monoclinic magnesium zinc mercury selenide Mg₂ZnHgSe₄ in Cm, monoclinic was studied in GGA-PBEsol, where its formation energy equals -0.81 eV atom⁻¹. the (001) monoclinic intermetallic BaPdIn surface in C2/m, monoclinic (17.1 Å film) was studied in HSE (remark: doubtful: it includes the strain energy of another functional's geometry), where its surface formation energy equals 0.41 J/m². the (101̄1) hexagonal europium surface in P6₃/mmc, hexagonal (11.6 Å film) was studied in r²SCAN, where its net spin moment equals 8.07 Bohr magnetons per atom. Within HSE12s, a Cd_Au center in tetragonal intermetallic AuAg₂Sn in I4̄m2, tetragonal (1 in 8) is found to have a DOS near EF (about ±0.4 eV) of 0.258 states/eV per atom. Within GGA-PBEsol, a neutral V_N center (site 5 of 6) in monoclinic hafnium zirconium nitride Hf₇ZrN₆ in Pm, monoclinic (28-atom cell) is found to have a DOS near EF (about ±0.4 eV) of 0.427 states/eV per atom. Within PET-OMat-S (machine-learned potential), a neutral V_Pt center (site 4 of 4) in tetragonal calcium hafnium platinum phosphide Ca₂HfPt₇P₃ in I4̄m2, tetragonal (26-atom cell, from the pure elements) is found to have a formation energy of 1.65 eV. Within r²SCAN, monoclinic intermetallic Nb₈Zr in C2/m, monoclinic is found to have a DOS near EF (about ±0.4 eV) of 1.359 states/eV per atom. Within HSE, a Lu_La center in double perovskite WFeLaNaO₆ (1 in 4) is found to have a total magnetic moment per cell of 16 μB and a largest on-site spin moment of 3.579 μB. The (010) surface of P4N6O in Pnnm (3.4 Å film) was studied in r2SCAN+D3(BJ)-ATM, where its computed Eg (direct) equals 1.226 eV. Within r²SCAN, a film, in (110) orientation, of intermetallic Mg₃Ir₂Ag (about 11 Å thick (on the ordered crystal's own axes), with Cu for the outermost Ag) is found to have a computed Eg of 0.00 eV. Within SOGGA11, an O_N center in tetragonal yttrium zirconium nitride YZr₄N₄ in I4/m, tetragonal (1 in 16) (remark: doubtful: it includes the strain energy of another functional's geometry) is found to have a substitutional energy of -0.89 eV. Within r²SCAN, Mg2MnAu9 in P4/mmm is found to have a lattice constant a of 4.093 Å and a c of 12.34 Å.